Q: What does optB86b-vdW on r2SCAN geometries give for Cr migration by the vacancy mechanism in Ti3SiC2 (space group P63/mmc) (on Si's site, paired with a vacancy of Si) (remark: the same calculation in r2SCAN missed its lab check)?
A: The activation energy of diffusion at a fixed vacancy concentration is 0.79 eV.

Task: estimate the DFT (r2SCAN) result for lanthanum diffusion via vacancies in rhodium aluminide (RhAl) (space group Pm-3m, No. 221) (on the Rh sublattice, in a pair with one Rh vacancy) (remark: this method missed its lab check; may not be converged with the cell's size; an upper bound).
Answer: activation energy of diffusion at a fixed vacancy concentration 2.70 eV

Q: What does DFT (r2SCAN) give for titanium diffusion via vacancies in nickel disilicide (NiSi2) (space group Fm-3m, No. 225) (on the Ni sublattice, in a pair with one Ni vacancy) (remark: this method missed its lab check; an upper bound)?
A: The activation energy of diffusion at a fixed vacancy concentration is 1.62 eV.

Q: What does PBEsol on r2SCAN geometries give for Nb migration by the vacancy mechanism in Ni2Al3 (space group P-3m1) (on Al's site, paired with a vacancy of Al) (remark: the same calculation in r2SCAN missed its lab check; a structure wasn't relaxed in its final electronic state; an upper bound)?
A: The activation energy of diffusion at a fixed vacancy concentration is 0.40 eV.

Q: What does DFT (r2SCAN) give for Cd migration by the vacancy mechanism in MoSi2 (space group I4/mmm) (on Si's site, paired with a vacancy of Si) (remark: this method missed its lab check; may not be converged with the cell's size)?
A: The activation energy of diffusion at a fixed vacancy concentration is 0.93 eV.

Q: What does PBEsol on r2SCAN geometries give for Pd migration by the vacancy mechanism in Ta2C (space group P-3m1) (on Ta's site, paired with a vacancy of Ta) (remark: the same calculation in r2SCAN missed its lab check)?
A: The activation energy of diffusion at a fixed vacancy concentration is 2.19 eV.